Calculated properties

| crystal | system | functional | interatomic distance in the F–Ge bond to the surface before momentum transfer [angstrom] | Bader partial charge on the recoil fluorine atom before it is kicked [e] |
|---|---|---|---|---|
| HF-modified Ge(100) (0.8 HF nm⁻² added to the bare p(2×2) buckled-dimer surface) | recoil ejection of F from the surface, primary knock-on atom F in the topmost position, 1 F–Ge bond to the slab, directed along the normal toward vacuum, 1.28 nm² cell, 0 K | r2SCAN | 1.78 | -0.69 |